We ran ωB97M-V//ωB97X-D3(BJ) on gas-phase Co(SiH3)(CO)4 fragmentation yielding Co(CO)4 and SiH3 (remark: not checked against measurements; the double hybrid and the other functionals disagree) and found that its dissociation energy at 0 K is 2.31 eV.
We ran PBE0-D3(BJ)//ωB97X-D3(BJ) on the gas-phase dissociation CF3OCF=CF2 → CF3O + C2F3 (parent molecule: perfluoro(methyl vinyl ether)) (remark: not checked against measurements) and found that its dissociation energy at 0 K is 4.62 eV.